Calculated properties

Calculations on gaseous GeH3F (name: fluorogermane) with G0W0@ωB97X-D3(BJ)//ωB97X-D3(BJ) (remark: not checked against measurements) yield a binding energy of occupied level 4, counted from the highest, with levels of like energy grouped of 35.8 eV.